DFT results

SevenNet-l3i5 (machine-learned potential) gives the (001) surface of IrSi (P213) (4.7 Å film) a surface energy of 0.91 J/m².

MEAM (force field) gives a (0 0 1)-oriented CoCu2 surface (I4/mmm) (5.6 Å film) a surface energy of 1.40 J/m².

RPBE predicts that the (101) surface of Ir2Cu (I4/mcm) (3.5 Å film) (remark: doubtful: it includes the strain energy of another functional's geometry) has a surface energy of 0.97 J/m².

DFT (LDA) gives a (1 1 0)-oriented Cr2In surface (I4/mmm) (4.3 Å film) (remark: doubtful: it includes the strain energy of another functional's geometry) a surface energy of 1.66 J/m².

SevenNet-0+D3(BJ) (machine-learned potential) gives a (0 0 1)-oriented B1 rubidium fluoride surface (17.2 Å film) a surface energy of 0.28 J/m².

DFT-PBEsol gives the (010) surface of AlBN2 (Cm) (4.0 Å film) a surface energy of 2.76 J/m².

PET-MAD-S 1.6+D3(BJ) (machine-learned potential) gives a (11-20)-oriented ordered Ga0.25Al0.75Sb surface (R3m) (6.6 Å film) a surface energy of 0.77 J/m².

DFT-r2SCAN gives a (11-20)-oriented CoNiCu2Al6 surface (P3m1) (8.1 Å film) (remark: doubtful: it includes the strain energy of another functional's geometry) a surface energy of 1.68 J/m².

PET-OMat-S (machine-learned potential) gives a (1 0 0)-oriented β-NaFeO2-type zinc germanium nitride surface (5.4 Å film) a surface energy of 1.34 J/m².

DFT-PBE gives a (0 0 1)-oriented Hf2Ta3 surface (C2/m) (8.7 Å film) (remark: doubtful: it includes the strain energy of another functional's geometry) a surface energy of 2.16 J/m².

DFT-PBE predicts that a (11-20)-oriented Li2F surface (P-3m1) (4.3 Å film) has a surface energy of 0.46 J/m².

DFT-PBE predicts that a (1 0 0)-oriented NiAl5 surface (Cmmm) (7.8 Å film) has a surface energy of 1.01 J/m².

DFT-r2SCAN predicts that the (111) surface of L12 Au3Ag (Pm-3m) (4.7 Å film) has a surface energy of 0.86 J/m².

MACE-MPA-0 (machine-learned potential) predicts that a (1 0 0)-oriented SrCu2O3 surface (Pmmn) (4.0 Å film) has a surface energy of 0.84 J/m².

DFT-PBEsol gives a (0001)-oriented tellurium-I surface (4.0 Å film) (remark: doubtful: it includes the strain energy of another functional's geometry) a surface energy of 0.48 J/m².

DFT-PBE predicts that the (0001) surface of MnCo2 (P-3m1) (17.8 Å film) (remark: doubtful: it includes the strain energy of another functional's geometry) has a surface energy of 2.19 J/m².

DFT-PBE gives a (11-20)-oriented Ga2AlP2Sb surface (P3m1) (6.1 Å film) a surface energy of 0.59 J/m².

rSCAN gives a (0001)-oriented dhcp aluminum surface (6.9 Å film) a surface energy of 0.82 J/m². Experiment gives Al (fcc, Fm-3m) a mean surface energy of 1.14 J/m².

DFT-PBEsol gives a (11-20)-oriented ordered In0.5Al0.5Sb surface (R3m) (6.8 Å film) (remark: doubtful: it includes the strain energy of another functional's geometry) a surface energy of 0.52 J/m².

LAK gives the (111) surface of SnF2 (Fm-3m) (13.4 Å film) (remark: doubtful: it includes the strain energy of another functional's geometry) a surface energy of -0.01 J/m².

BLYP predicts that the (11-20) surface of tin monophosphide (SnP) (P-3m1) (8.3 Å film) (remark: doubtful: it includes the strain energy of another functional's geometry) has a surface energy of 0.27 J/m².

DFT (LDA) gives a (0001)-oriented 2H-silver surface (11.8 Å film) (remark: doubtful: it includes the strain energy of another functional's geometry) a surface energy of 1.17 J/m². Experimentally, Ag (Fm-3m) has a mean surface energy of 1.14 J/m² (crystal-vapour).

PET-MAD-S 1.6 (machine-learned potential) predicts that the (11-20) surface of MoRu (P-6m2) (6.8 Å film) has a surface energy of 2.90 J/m².

PBE+D3(BJ) gives a (11-20)-oriented InBP2 surface (R3m) (5.4 Å film) (remark: doubtful: it includes the strain energy of another functional's geometry) a surface energy of 0.37 J/m².

DFT-PBEsol predicts that a (0 1 0)-oriented TaIrSi surface (Pnma) (7.6 Å film) has a surface energy of 3.17 J/m².

DFT-PBEsol gives a (11-20)-oriented ordered Ta0.5Nb0.5C surface (R-3m) (4.7 Å film) a surface energy of 3.63 J/m².

BLYP gives a (11-20)-oriented L11 NiCu surface (6.2 Å film) (remark: doubtful: it includes the strain energy of another functional's geometry) a surface energy of 1.67 J/m².

PET-OMAD-S (machine-learned potential) predicts that the (100) surface of GaAl2NAs2 (Imm2) (5.7 Å film) has a surface energy of 0.77 J/m².

DFT-PBEsol gives a (11-20)-oriented Sc2In surface (P63/mmc) (7.5 Å film) a surface energy of 1.28 J/m².

MACE-MPA-0 (machine-learned potential) gives the (110) surface of GaPO4 (C2221) (9.7 Å film) a surface energy of 0.84 J/m².

DFT-PBEsol gives the (10-10) surface of LuAl3 (P63/mmc) (10.5 Å film) a surface energy of 1.32 J/m².

WC predicts that the (0 0 1) surface of barium orthostannate (Ba2SnO4) (I4/mmm) (13.4 Å film) has a surface energy of 0.63 J/m².